Computed values

At the PBEsol on r2SCAN+rVV10 geometries level, a freestanding (100)-oriented HfO2 thin film 6 cation layers thick, cut from the ferroelectric orthorhombic Pca2_1 phase (polar axis along c, 1×2 supercell, clean surfaces, 2 Sm substituting for Hf in the outermost cation layer, 1 O vacancy, both per 51 Å² supercell) (remark: not checked against measurements; the doped film is only metastable) shows a solution energy (taking up bixbyite Sm2O3 and giving off monoclinic HfO2) of -0.075 eV per Sm and a change on doping in the vacuum-level step (face near the dopants minus far face) of -1.39 eV.